Computed values

HfTaSnSe6 in P3m1, bismuth atom occupying a tin lattice site (Bi(Sn)), 1 in 4
functional: r²SCAN+D3(BJ)
substitution energy E_sub: 1.19 eV

ordered HfSnS2.5Se1.5 in P3m1, aluminum atom occupying a tin lattice site (Al(Sn)) (next to 3 S and 3 Se), 1 in 6
functional: HSE06+D3(BJ)
remark: doubtful: it includes the strain energy of another functional's geometry
substitution energy E_sub: -0.47 eV

tribarium silicate in I4/mcm, cesium atom occupying a barium lattice site (Cs(Ba)) (8-fold site), 1 in 12
functional: PBEsol+D3(BJ)
remark: doubtful: it includes the strain energy of another functional's geometry
substitution energy E_sub: 3.98 eV

Ag2HgSiS2Se2 in C2, tellurium atom occupying a selenium lattice site (Te(Se)), 1 in 8
functional: r2SCAN
substitution energy E_sub: 0.46 eV

silver chromium thiophosphate in P2/c, cadmium atom occupying a silver lattice site (Cd(Ag)), 1 in 4
functional: r2SCAN
remark: not the ground state; doubtful: it includes the strain energy of another functional's geometry
substitution energy E_sub: -0.48 eV

Rh3Co13 in P-6m2, manganese atom occupying a rhodium lattice site (Mn(Rh)) (site 1 of 2), 1 in 9
functional: PBEsol
substitution energy E_sub: 0.25 eV

hexagonal tungsten carbide in P-6m2, titanium atom occupying a tungsten lattice site (Ti(W)), 1 in 18
functional: LDA
remark: doubtful: it includes the strain energy of another functional's geometry
substitution energy E_sub: 0.25 eV

Zr6GaBi in Pm-3, hafnium atom occupying a zirconium lattice site (Hf(Zr)), 1 in 24
functional: HSE06
substitution energy E_sub: 0.22 eV

wurtz-stannite MgCu2SiS4, arsenic atom occupying a silicon lattice site (As(Si)), 1 in 4
functional: r2SCAN
substitution energy E_sub: 2.80 eV

MoPAs in C2/m, tellurium atom occupying a phosphorus lattice site (Te(P)), 1 in 12
functional: HSE06
remark: doubtful: it includes the strain energy of another functional's geometry
substitution energy E_sub: 1.92 eV

TiCr2 in Fd-3m, gallium atom occupying a titanium lattice site (Ga(Ti)), 1 in 8
functional: PBEsol
substitution energy E_sub: 0.60 eV

Pt2Pd3 in I4/mmm, gold atom occupying a palladium lattice site (Au(Pd)) (next to 8 Pd and 4 Pt), 1 in 15
functional: rev-vdW-DF2
remark: doubtful: it includes the strain energy of another functional's geometry
substitution energy E_sub: 0.01 eV

HfCoGe in P4/nmm, Si substituting for Ge, 1 in 8
functional: HSE06
substitution energy E_sub: -0.55 eV

Zr6FeBi2 in P31m, tin atom occupying a bismuth lattice site (Sn(Bi)), 1 in 6
functional: PET-OMat-S (machine-learned potential)
substitution energy E_sub: -0.50 eV

Nb4Cu3 in Cmmm, molybdenum atom occupying a niobium lattice site (Mo(Nb)) (15-fold site), 1 in 16
functional: optPBE-vdW
remark: doubtful: it includes the strain energy of another functional's geometry
substitution energy E_sub: 0.42 eV

Ba2Bi2O7 in Imma, arsenic atom occupying a bismuth lattice site (As(Bi)) (site 1 of 2), 1 in 8
functional: r2SCAN
substitution energy E_sub: -0.64 eV

Zr6Bi2As in P31m, Y substituting for Zr (11-fold site), 1 in 18
functional: r²SCAN+SOC
remark: doubtful: it includes the strain energy of another functional's geometry
substitution energy E_sub: -0.52 eV

YRu2Ga2C in P4/mmm, Cu substituting for Ru, 1 in 8
functional: PET-OMat-S (machine-learned potential)
substitution energy E_sub: 1.47 eV

chalcopyrite copper gallium sulfide, germanium atom occupying a gallium lattice site (Ge(Ga)), 1 in 8
functional: r2SCAN
substitution energy E_sub: 2.21 eV

Pb3O4 in Pbam, Bi substituting for Pb (site 1 of 2), 1 in 12
functional: MACE-MPA-0 (machine-learned potential)
substitution energy E_sub: -0.31 eV

KInO2 in R-3m, silicon atom occupying an indium lattice site (Si(In)), 1 in 7
functional: SevenNet-l3i5 (machine-learned potential)
substitution energy E_sub: -0.77 eV

HfTaSe3Te in P3m1, Sb substituting for Te, 1 in 4
functional: vdW-DF3-opt2
remark: doubtful: it includes the strain energy of another functional's geometry
substitution energy E_sub: 0.83 eV

D022 TiAl3 in I4/mmm, Co substituting for Al (site 1 of 2), 1 in 27
functional: AM05
remark: doubtful: it includes the strain energy of another functional's geometry
substitution energy E_sub: 1.42 eV

Ag3Cu3Sn2 in P4mm, cadmium atom occupying a tin lattice site (Cd(Sn)) (next to 4 Ag and 8 Cu), 1 in 8
functional: SevenNet-l3i5 (machine-learned potential)
substitution energy E_sub: -0.02 eV